- Ta2IrAl3 [#194]: r²SCAN enthalpy of formation -0.7 eV atom⁻¹
- W3Ta2C5 [#187]: HSE enthalpy of formation -0.2 eV atom⁻¹
- PbBi2S4 [R-3m]: mBEEF (remark: doubtful: it includes the strain energy of another functional's geometry) enthalpy of formation -0.4 eV atom⁻¹
- La3Ni2Au2 [#12]: r²SCAN-L (remark: doubtful: it includes the strain energy of another functional's geometry) enthalpy of formation -0.6 eV atom⁻¹
- KAgTe [P63/mmc]: LAK enthalpy of formation -0.8 eV atom⁻¹
- NbAu2 [#63]: vdW-DF-C09 (remark: doubtful: it includes the strain energy of another functional's geometry) enthalpy of formation -0.1 eV atom⁻¹
- Rb2MnPbS4 [#121]: HSE (remark: not the ground state) enthalpy of formation -0.9 eV atom⁻¹
- PbSn5S6 [#12]: TPSS (remark: doubtful: it includes the strain energy of another functional's geometry) enthalpy of formation -0.5 eV atom⁻¹